formula  space group  system  functional  distance from the Al atom to its nearest neighbour, Se (charge +1) [Å]  displacement of the Al atom from the lattice site (charge +1) [Å]
MgSe4Zn3  No. 215  Al dopant on a Zn site, alloy with ordered site occupancies  r2SCAN  2.41  0.01